## monoclinic zirconium titanium molybdenum nitride Zr₃TiMo₂N₆ (C2/m)
MACE-MPA-0 (machine-learned potential) results
lowest optical phonon at the zone centre (negative if imaginary): 93.48 cm⁻¹

## trigonal Nb₃V₄Sn₂ intermetallic (P3̄m1)
DFT-PBEsol results
lowest optical phonon at the zone centre (negative if imaginary): 89.61 cm⁻¹

## CoNiCu3 (R3m)
EAM (force field) results
lowest optical phonon at the zone centre (negative if imaginary): 70.22 cm⁻¹

## tetragonal Ga₅P₄As (I4̄m2)
DFT-PBEsol results
lowest optical phonon at the zone centre (negative if imaginary): 67.12 cm⁻¹
mean electronic relative permittivity: 11.18
long-wavelength refractive index (mean over directions): 3.343

## trigonal magnesium lanthanum nickel silicide MgLaNi₂Si₂ (P3̄m1)
SevenNet-l3i5 (machine-learned potential) results
lowest optical phonon at the zone centre (negative if imaginary): 95.41 cm⁻¹

## orthorhombic sodium platinum sulfide Na₂PtS₂ (Immm)
DFT-PBEsol results
lowest optical phonon at the zone centre (negative if imaginary): 87.31 cm⁻¹

## hexagonal La₆GaSn₂ intermetallic (P6̄2m)
PET-OMAD-S (machine-learned potential) results
lowest optical phonon at the zone centre (negative if imaginary): 21.66 cm⁻¹

## Mg8Ag6Sn (R-3)
DFT-PBEsol results
lowest optical phonon at the zone centre (negative if imaginary): 47.60 cm⁻¹

## tetragonal vanadium niobium tantalum carbide V₂NbTa₂C₅ (I4/mmm)
DFT-PBEsol results
lowest optical phonon at the zone centre (negative if imaginary): 101.3 cm⁻¹

## monoclinic zirconium titanium iodide ZrTiI₄ (Cm)
MACE-MPA-0+D3(BJ) (machine-learned potential) results
lowest optical phonon at the zone centre (negative if imaginary): 58.51 cm⁻¹

## tetragonal MgY₂Sc intermetallic (P4/mmm)
optPBE-vdW results
lowest optical phonon at the zone centre (negative if imaginary): 84.30 cm⁻¹

## Mg2ScSn3 (Cmmm)
PET-OMat-S (machine-learned potential) results
lowest optical phonon at the zone centre (negative if imaginary): 76.13 cm⁻¹

## orthorhombic BaSr₃Pd intermetallic (Cmc2₁)
PET-MAD-S 1.6 (machine-learned potential) results
lowest optical phonon at the zone centre (negative if imaginary): 35.85 cm⁻¹

## orthorhombic hafnium tungsten titanium oxide Hf₂WTiO₈ (Immm)
DFT-PBEsol results
lowest optical phonon at the zone centre (negative if imaginary): -36.47 cm⁻¹

## Bi2AsSe (R-3m)
MACE-MPA-0 (machine-learned potential) results
remark: doubtful: it relaxed to a cell whose proportions differ from the given one's by over 8%
lowest optical phonon at the zone centre (negative if imaginary): -48.39 cm⁻¹

## tetragonal manganese silicide Mn₈Si (I4/mmm)
DFT-PBEsol results
lowest optical phonon at the zone centre (negative if imaginary): 114.2 cm⁻¹

## tetragonal CaLa₂Zn intermetallic (P4mm)
DFT-PBEsol results
lowest optical phonon at the zone centre (negative if imaginary): 62.40 cm⁻¹

## tetragonal palladium platinum germanide PdPtGe (I4̄m2)
DFT-PBEsol results
lowest optical phonon at the zone centre (negative if imaginary): 125.3 cm⁻¹

## monoclinic lead tin telluride Pb₅SnTe₆ (C2/m)
DFT-PBEsol results
lowest optical phonon at the zone centre (negative if imaginary): 34.35 cm⁻¹

## monoclinic KCaBrI₂ (P2₁/m)
DFT-PBEsol results
lowest optical phonon at the zone centre (negative if imaginary): 34.35 cm⁻¹

## Ti7Ni3 (P63mc)
SevenNet-l3i5 (machine-learned potential) results
lowest optical phonon at the zone centre (negative if imaginary): 59.96 cm⁻¹

## tetragonal MnCoGa intermetallic (I4mm)
DFT-PBEsol results
lowest optical phonon at the zone centre (negative if imaginary): 203.8 cm⁻¹

## cubic calcium technetium fluoride CaTcF₆ (Fm3̄m)
DFT-PBEsol results
lowest optical phonon at the zone centre (negative if imaginary): 26.20 cm⁻¹

## orthorhombic rubidium silver chloride RbAg₂Cl₃ (Immm)
DFT-PBEsol results
lowest optical phonon at the zone centre (negative if imaginary): 25.15 cm⁻¹